Calculated properties

stannite-type SnMnCu2S4, +0.5% biaxial strain in the (110) plane | PBEsol+DMFT | largest paramagnetic-state d-shell local moment at long times: 4.468 Bohr magnetons | maximum instantaneous local moment of a d shell: 4.515 Bohr magnetons